Computed values

Ba3Cl2Se4Sn (#36) by DFT (r2SCAN) -> atomic volume 35.5 Å³/atom
HfGeO4 (I41/amd), temperature: 300 by DFT (r2SCAN) -> max. principal κ_L (300 K, BTE, r2SCAN) 14.33 W/m-K, directionally averaged lattice thermal conductivity κ_l at 300 K for a monoisotopic composition (Peierls–Boltzmann equation, r2SCAN) 13.04 W/m-K, four-phonon scattering rate of heat-carrying phonons normalized to their total rate at 300 K (Boltzmann equation, r2SCAN functional) 4.2 %, thermal-conductivity-weighted median phonon mean free path at 300 K from r2SCAN BTE calculations 49.7 nm, aa component of the lattice thermal conductivity tensor at 300 K (BTE with r2SCAN force constants) 12.25 W/m-K, phonon thermal conductivity along b at 300 K from r²SCAN Boltzmann transport calculations 12.25 W/m-K
Al2GaKP4Sn (#156) by r2SCAN+rVV10 -> magnetization M 0.00 μB per atom
C4ScZr3 (#221) by DFT (PBEsol) -> ρ(300 K) for 8 nm × 8 nm wire 16.5 micro-ohm cm
Hf12Li3MgN16 (#71) by DFT (r2SCAN) -> formation energy -1.82 eV atom⁻¹
lithium indium telluride (#166) by r2SCAN+rVV10 -> rigidity modulus 24 GPa, E-modulus 59 GPa
AgAuO4Pd (#10) by DFT (r2SCAN) -> magnetization M 0.00 μB per atom
Be2Si8C9 (P-4m2) by hybrid DFT (HSE06) -> theoretical min. direct gap 1.57 eV
Hf3OS5 (#8), carriers: electrons by hybrid DFT (HSE06) -> min[E_CB2(k) − E_CB1(k)] for k near the CBM (HSE06, up to 5 eV) 0.46 eV, HSE06-calculated limited DOS effective mass of electrons 0.98 m₀
metaboric acid (#14) by a symmetry test for piezoelectricity -> maximum energy harvesting figure of merit e31,f²/ε 0.0 GPa, d_h 0.0 pC/N, max. piezoelectric shear coefficient d_shear 0.0 pC/N, maximum thickness-shear electromechanical coupling coefficient k² 0.0 %
Ga3InO9Y2 (#185), temperature: 300 by DFT (r2SCAN) -> c-axis lattice thermal conductivity at 300 K from the Boltzmann transport equation with r2SCAN 12.98 W/m-K
K2MgTe2 (Cmc21) by r2SCAN+rVV10 -> d_h 4.3 pC/N, minimum principal piezoelectric strain coefficient for a field along the polar axis -9.9 pC/N, max. piezoelectric shear coefficient d_shear 24.0 pC/N, maximum thickness-shear electromechanical coupling coefficient k² 6.1 %